Calculated properties

- Si(100)-(2×1), with one H on each dimer atom, reaction Si-H* + MoCl5 → Si-MoCl4* + HCl at a full inhibitor layer of butylphosphonic acid (bound by BuPO3H2 + H* → PC4H10O3* + H2; 5.1 per nm²), less one molecule per cell,, 1.18 nm² cell: rev-vdW-DF2//r²SCAN+rVV10 (remark: not checked against measurements) reaction energy from the separated reactants to the adsorbed products 2.42 eV
- Mo(PhMe)2 adsorbed on Mo(110): r²SCAN+rVV10//rev-vdW-DF2 (remark: the same calculation in rev-vdW-DF2 missed its lab check) adsorbate binding energy (negative = attractive) -2.34 eV, formation energy relative to Mo(s), CH4(g) and H2(g) 14.75 eV
- Si DB backed by three N atoms near the interface of Si3N4 with the polar faces of GaN, 5.1 Å into the amorphous Si3N4 from interface 2, the N face, (000-1), of GaN against Si3N4, total charge 0, reaction: Si-H + HF → Si-F + H2: r²SCAN + transition-state theory with a kT/h prefactor (remark: one path at one site in one model; not checked against measurements) order of magnitude, log10(k/s⁻¹), of the forward rate with zero-point vibrational energy correction at 125 °C -6.9, order of magnitude, log10(k/s⁻¹), of the forward rate with zero-point vibrational energy correction at 400 °C 1.4, log10(k_rev/s⁻¹) with zero-point energy correction at 125 °C 5.2, log10(k_rev/s⁻¹) with zero-point energy correction at 400 °C 8.6
- Ge at the Cu(111)/TiN(111) coincidence interface with N-terminated TiN, substitutional on Cu (0.8 Å from the interface plane, one solute per 0.66 nm²), 4:3 commensurate cells, misorientation 30°, TiN strains -2.4% and -2.4%: r2SCAN (remark: not checked against measurements; an idealized interface, with no sites tried inside the TiN) E_seg vs. substitutional solute in bulk Cu (E_seg < 0: segregation favored) 0.71 eV
- gaseous ZrF3(NH2)⁺, doublet, cation of: amidotrifluorozirconium: ωB97X-D3(BJ) Zr(center)–F(ligand) distance 1.863 Å, Zr–N distance 2.304 Å, minimum bond angle θ(F–Zr–F) 114 deg, θ_max(F–Zr–F) 115 deg, smallest angle between Zr–F and Zr–N bonds at the same Zr atom 103 deg, ∠(F–Zr–N)_max 105 deg
- indium(III) arsenide, substitutional phosphorus on the indium site (P_In): HSE06 (remark: this charge state isn't settled) nearest-neighbour distance d_NN of P (neighbour: As), charge +2 2.40 Å, displacement of P from the lattice site in charge state +2 0.01 Å
- amorphous InGaZnO4 (cooled at 270 K/ps), Ga atom (with a share of the trapped electrons; neighbours O at 1.89, 1.93 and 1.98 Å; nearest metal Zn at 2.56 Å; 1.68 Å from the defect) at an O vacancy (charge 0; the missing O was bonded to 1 In, 1 Ga and 2 Zn; nearest metals Zn at 1.7 Å, Zn at 1.7 Å, Ga at 1.7 Å, In at 2.4 Å and In at 3.4 Å): r2SCAN (remark: not checked against measurements; a learned potential made the glass; includes a lasting rearrangement of the glass; with the core hole its sign may differ) ΔE_B(Ga 1s, initial state) with respect to the pristine-film Ga average 0.16 eV, initial-state Ga 1s core-level binding energy shift relative to the same atom in the defect-free structure -0.17 eV
- an O vacancy near the interface of amorphous HfO2 on amorphous In3GaZn2O8, 2.0 Å into the amorphous HfO2 from interface 1: HSE06 (remark: one site in one model; one charge is only metastable; a lower structure may be missing; this method missed its lab check) (+2/0) charge transition level above the VBM of amorphous In3GaZn2O8 3.57 eV
- α-cristobalite SiO2(101) with 2.4 OSiMe3 and 2.4 OH per nm², N atom (in N2O; bonded to N, and to C of the surface; accepting an H bond from O) of reacted N2O (turned into CH3N2O (with CH3 from the slab, on Si)), coverage 0.61 per nm²: r²SCAN on r²SCAN+rVV10 geometries (remark: one of several forms of this termination; other products may be lower; less sure, as electrons probably drifted into a level that the hole pulls down) Bader charge on N in the core-hole state, including the charge of the hole -0.69 e, gain in QTAIM electron population of the adsorbate due to the core hole (exaggerates the charge transfer) 0.45
- amorphous gallium zinc oxide with an atomic Ga:Zn ratio of 5:1, Ga atom (bonded to 5 O; to 4 O without the defect; 3.53 Å from the defect) at an O vacancy holding two H (charge 0; as two H on metals; the missing O was bonded to 3 Ga; nearest metals Ga at 1.6 Å, Ga at 2.0 Å, Ga at 2.1 Å, Ga at 3.5 Å and Ga at 3.5 Å): r2SCAN (remark: not checked against measurements; a learned potential made the glass; with the core hole its sign may differ) ΔE_B(Ga 1s, initial state) with respect to the pristine-film Ga average 0.42 eV, initial-state Ga 1s core-level binding energy shift relative to the same atom in the defect-free structure 0.08 eV
- gas-phase reaction Al(CH2CHCH2)Cl2 → Al(CH2CHCH2)Cl + Cl: r²SCAN+rVV10//PBE0-D3(BJ) (remark: not checked against measurements) Δ_rH(298 K) 460.9 kJ mol⁻¹
- Er-substituted anatase TiO2 with 2 Er on the Ti sublattice and 1 vacancy on the O sublattice per 16 f.u., stress-free P1 structure, lowest-energy arrangement identified: DD-PBE0 on r²SCAN+rVV10 geometries (remark: not checked against measurements; the anatase cell is probably only metastable; 4f levels left out) theoretical band gap 3.8 eV